tetragonal SrTiO3 in I4/mcm, tetragonal, point defect Mn_{Ti}, charge -1, spin 2, about C1 symmetry, nucleus: Mn with 6 O at 1.92 to 2.10 Å, part of the defect and with the most spin by hybrid DFT (HSE06) (remark: not checked against measurements; some of the distortion may be the host's own) => nuclear quadrupole coupling constant of ⁵⁵Mn -60.7 MHz, quadrupolar asymmetry parameter ηQ 0.36
gallium interstitial near the heterointerface of an amorphous HfO2 film on amorphous InGaZn4O7, host a-HfO2, depth from interface 2: 0.1 Å, bonded neighbors: 5 O at q = +3, 5 O at q = +1 by hybrid DFT (HSE06) (remark: one site in one model; this method missed its lab check) => isotropic part of the 69Ga hyperfine tensor at the atom with the largest spin, charge state +2 2947.4 MHz